1. Sr2MnWO6 in P21/c: r2SCAN+U bulk modulus K 139 GPa
2. Co2FeOsO6 in R3: r2SCAN+U bulk modulus K 203 GPa